DFT results

## Si(OEt)4 adsorbed on bare β-Si3N4(0001), intact molecule, surface coverage 0.67 nm^-2
r2SCAN+rVV10 results
remark: partly dissociated, with a bond stretched by over 18%; the surface is metastable, as it has a lower form
shortest bond from adsorbate Si to surface N: 1.75 Å
shortest bond from adsorbate O to surface Si: 1.65 Å
largest Δr(Si–O) upon adsorption: 0.362 Å
largest Δr(C–O) upon adsorption: 0.066 Å
largest Δr(C–H) upon adsorption: 0.033 Å